formula	system	method	remark	result
the reaction Ir(CH2CHCHCH2)(Cp)* + O* → Ir(cyclo[CCHCHCHCH])(CH2CHCHCH2)* + OH* on Ir(111) precovered with 7.4 O per nm²	1.61 nm² cell	rev-vdW-DF2	this method missed its lab check on clean surfaces' barriers; the clean surface's cell may differ in width	transition-state energy relative to that on the clean surface, both referenced to the gas phase 0.57 eV
the reaction CH2C* → CHC* + H* on Sc/Si-terminated ScSi(010) (axes c < a < b)	-	rev-vdW-DF2	-	d(C–H) at the transition state for the bond being cleaved 1.83 angstrom; magnitude of the imaginary frequency at the transition state in the rigid-slab approximation 686 1/cm; q_ads(TS), net Bader charge -2.25 e; ZPVE correction to the forward barrier height -0.14 eV
Si₂N₂O	recoiling Si atom, sinoite structure, c < b < a, PKA bonded to 3 N and 1 O, 200-atom cell, 0 K, recoil along [0.4 -1 0.14], 32° from the nearest bond direction, impact parameter 0.5 Å to the Si atom 3.0 Å ahead	r2SCAN molecular dynamics	-	maximum displacement of the primary knock-on atom after a recoil of 11.9 eV 0.94 angstrom; maximum displacement of the primary knock-on atom after a recoil of 17.2 eV 1.26 angstrom; maximum displacement of the primary knock-on atom after a recoil of 20.6 eV 1.41 angstrom; maximum displacement of the primary knock-on atom after a recoil of 24.8 eV 1.56 angstrom; maximum displacement of the primary knock-on atom after a recoil of 29.7 eV 1.68 angstrom; maximum displacement of the primary knock-on atom after a recoil of 35.7 eV 1.81 angstrom
molybdenum substituting for Sc at the Σ11 (113)[11̄0] symmetric tilt grain boundary in L1₂ Al₃Sc	solute concentration per unit boundary area: 0.9 nm⁻²	r2SCAN	-	minimum Mo-Al distance 2.65 angstrom; minimum Mo-Sc distance 2.94 angstrom; Mo solute Bader net charge -1.90 e; dilation normal to the GB plane relative to the clean GB -0.05 angstrom
bare monoclinic HfO2(-111)	one impact of a neutral 50 eV Ar atom, incident at 75° from the normal, on a line that passes 0.52 Å from O at the top and 1.84 Å from Hf 0.9 Å below the top, slab at 0 K, depths below the host's highest atom, negative above it	r2SCAN molecular dynamics	one trajectory, not a mean	projectile nearest-neighbour distance after 25.9 fs 3.18 angstrom; projectile nearest-neighbour distance after 30.1 fs 2.91 angstrom; projectile nearest-neighbour distance after 46.9 fs 2.29 angstrom; projectile nearest-neighbour distance after 57.9 fs 1.46 angstrom; projectile nearest-neighbour distance after 61.3 fs 1.63 angstrom; projectile nearest-neighbour distance after 86.9 fs 2.61 angstrom
gallium zinc oxide (amorphous, 5 Ga per 1 Zn)	Zn atom (bonded to 4 O at 1.92 to 2.04 Å), sample 7, generated by quenching, no defect introduced	LAK on r2SCAN geometries	such values missed their lab check; a learned potential made the glass	C_Q (e²qQ/h) of ⁶⁷Zn -18.8 MHz
a regular Si-O bond near the interface of SiO2 on Si0.5Ge0.5(001) strained to Si	0.8 Å into the amorphous SiO2 from interface 1, total charge 0, reaction: among the atoms of Si-O + H2O, a step that breaks O-H and forms Si-O, Si-O and O-H	RPBE	one path at one site in one model; not checked against measurements	total-energy change from initial to final state 1.35 eV
zircon-type ZrSiO₄	H–H complex (Hᵢ–Hᵢ), charge +1, spin 1/2, about C1 symmetry, nucleus: O with 1 Si at 1.62 Å and 2 Zr at 2.22 to 2.25 Å, 2.25 Å from the atom with the most spin	r2SCAN on HSE06 geometries	this charge is never the stable one	¹⁷O NQCC 2.72 MHz; atomic spin population (Voronoi partitioning) 0.029 electrons
thermal ALD of TiSi2 on Si-terminated C49-TiSi2(021) (axes a < c < b) from TiCl4, then SiH3CH3	doses: 10 Pa for 2 s then 100 Pa for 10 s, with 5 s purges	a mean-field microkinetic model on optB88-vdW//rev-vdW-DF2 (worse than guessing on published processes)	this model missed its lab check; saturation is unsure, as dense layers rebuild the surface; no growth of TiSi2, with solid C favoured; that may be false, as this functional puts deposition too far uphill	net Si growth per cycle at 300 °C 0.00 atoms/nm²; net Ti growth per cycle at 300 °C 0.00 atoms/nm²; net Si growth per cycle at 400 °C 0.00 atoms/nm²; net Ti growth per cycle at 400 °C 0.00 atoms/nm²
amorphous InGaZnO_x (In/Ga/Zn molar ratio 3/1/1)	O atom (bonded to 1 In, 1 Ga and 1 Zn; 3.07 Å from the defect) at an O vacancy (charge 0; the missing O was bonded to 2 In and 1 Ga; nearest metals In at 1.6 Å, Ga at 1.7 Å, In at 2.2 Å, In at 3.1 Å and Zn at 3.5 Å)	r2SCAN	not checked against measurements; a learned potential made the glass; with the core hole its sign may differ	initial-state ΔBE(O 1s) vs. the O mean in the defect-free film -0.19 eV; initial-state ΔBE(O 1s) vs. the same atom without the defect -0.07 eV
H-terminated Ge(111) (one H per top Ge atom) with 3.2 HCl per nm² adsorbed	removal of one surface atom as GeH2Cl(g), A = 1.25 nm² per surface cell	rev-vdW-DF2//r2SCAN+rVV10	not checked against measurements; a rebuilt layer, which a real surface needn't reach; an upper bound	energy cost of removal at the easiest site found, with any ligands abstracted from the surface 2.97 eV
a free-standing (011) film of 8 cation layers cut from non-polar orthorhombic (Pbcn) Hf0.5Zr0.5O2	indexed on a 4.9 × 5.7 × 5.2 Å cell, Hf and Zr in alternate planes, with 2 H2O taken up on each face per 38 Å² cell	r2SCAN+rVV10	not checked against measurements; it may have no barrier to the lower form; sensitive to the arrangement of H; only metastable	mean d(M–O_2c) on the lower-E_vac face 1.99 angstrom; average Bader charge of O bonded to 2 cations at the surface with the lower vacuum level -1.28 e; mean d(M–O_3c) on the lower-E_vac face 2.13 angstrom; average Bader charge of O bonded to 3 cations at the surface with the lower vacuum level -1.34 e; average bond length of OH bonded to 1 cation on the surface with the lower vacuum level 1.99 angstrom; mean QTAIM charge of OH bonded to 1 cation at the surface with the lower vacuum energy level -0.66 e